Task: estimate the r2SCAN meta-GGA result for a (001)-oriented TiRe2 surface in I4/mmm.
Answer: work function 3.29 eV

Q: What does r2SCAN meta-GGA give for LiAsTeO6 in P312?
A: The volume is 11.2 Å³/atom.

Task: estimate the the relaxation of a second structure type (r²SCAN) result for TiMoC2 in R-3m.
Answer: theoretical change of the functional's gap to the chalcopyrite form 0.00 eV and change of volume to the chalcopyrite form 26.8 %

Q: What does r²SCAN+rVV10 give for LiBaInBi2 in I-4m2?
A: The bulk modulus is 36 GPa.

Task: estimate the r²SCAN+U result for Bi2VO5 in Ama2.
Answer: volume 14.0 Å³/atom

Task: estimate the r2SCAN meta-GGA result for a (311)-oriented Cs3Bi surface in Fm-3m (remark: perhaps lowered by a distortion).
Answer: surface energy 0.17 J/m2

Q: What does the RPA on formation and cohesion (on r²SCAN's orbitals) give for In3O4 in Fd-3m (remark: from fcc In)?
A: The formation energy by the RPA is -1.64 eV per atom.

Task: estimate the r²SCAN+rVV10 result for the (01-14) surface of Zn3Te2S in P3m1.
Answer: surface energy 0.42 J/m2

Q: What does r2SCAN meta-GGA give for Ca12Be17O29 in F-43m?
A: The bulk modulus is 113 GPa.

Q: What does G0W0 from HSE06 with spin-orbit coupling give for half-Heusler ScRhTe (start: HSE06)?
A: The theoretical band gap is 0.83 eV.

Task: estimate the RPBE result for MgBeSi2P4 in I-4 (compare: mixture).
Answer: volume in RPBE 19.40 Å³ per atom and formation energy in RPBE -0.354 eV per atom

Task: estimate the r2SCAN meta-GGA result for the (110) surface of high-temperature clinoenstatite (MgSiO3) in C2/c.
Answer: surface energy 1.05 J/m2

Task: estimate the r2SCAN meta-GGA result for Ba4AsS2 in Cmcm (no spin).
Answer: energy of formation -1.79 eV/atom

Q: What does r2SCAN meta-GGA give for a (111)-oriented Co3ZnN surface in Pm-3m?
A: The surface energy is 1.83 J/m2.

Task: estimate the HSE06 hybrid DFT result for SrLa2Y2O7 in Cmcm.
Answer: net moment 0.00 μB/atom

Q: What does r2SCAN meta-GGA give for Ru2TiGe in Fm-3m?
A: The energy of formation is -0.76 eV/atom.

Q: What does r2SCAN meta-GGA give for a (100)-oriented AgPtO2 surface in P2/m (remark: may be polar)?
A: The surface energy is 0.95 J/m2.

Task: estimate the r2SCAN meta-GGA result for ordered Mg0.5Zn0.5SiP2 in I-4.
Answer: shear modulus 47 GPa and Young's modulus 119 GPa

Q: What does r2SCAN meta-GGA give for Pd3S8 in R-3?
A: The theoretical band gap is 0.00 eV.

In the lab, Co2SiO4 (Pnma) shows a formation enthalpy of -1399 kJ/mol, or -2.071 eV/atom (298 K).
Task: estimate the HSE06 hybrid DFT result for Co2SiO4 in Imma.
Answer: energy of formation -2.09 eV/atom

Task: estimate the r2SCAN meta-GGA result for LaNi3Rh2 in P6/mmm.
Answer: net moment 0.49 μB/atom

Q: What does r²SCAN+rVV10 give for Al2CS in I-42d?
A: The net moment is 0.00 μB/atom.

Q: What does HSE06 hybrid DFT give for Mg3WN4 in I4/mmm?
A: The theoretical band gap is 0.00 eV.

Task: estimate the r²SCAN with spin-orbit coupling in second variation result for μ-Mo6Co7.
Answer: orbital moment of the most magnetic atom in r2SCAN 0.071 μB